With RPBE at r2SCAN's lattice, we obtain for H in an interstitial position complexed with an As monovacancy in cubic AlAs (q = -2, point group Cs) a minimum H-Al bond distance at the defect in the 64-site cell with one k-point of 1.634 Å.